DFT results

## AlP (F-43m) with Mg on 3.12% of the Al sites (7.6×10²⁰ cm⁻³), periodic array of neutral dopants, at the undoped r2SCAN lattice, no spin-orbit coupling
LAK on r²SCAN geometries results
remark: not checked against measurements
cell volume times rms matrix element of the dopant potential between valence states separated by 0.57 Å⁻¹ and lying 0.15 eV from the band edge: 63 eV Å³

## cubic BN (F-43m) doped with Be on 6.25% of the B sites (5.3×10²¹ cm⁻³), periodically doped with neutral impurities, r2SCAN cell parameters from before doping, excluding SOC
TASK on r²SCAN geometries results
remark: not checked against measurements
cell volume times rms matrix element of the dopant potential between valence states separated by 1.23 Å⁻¹ and lying 0.47 eV from the band edge: 33 eV Å³